Calculated properties

According to r2SCAN, a (101) slab of Ti5Co4Al [P4/mmm] (thickness t = 5.7 Å) (remark: doubtful) has a density of states N(E) averaged over approximately EF ± 0.2 eV of 0.750 states/eV per atom, a spin polarization around the Fermi energy of 20.50 % and a largest single-site spin moment (m_max) of 1.441 μ_B.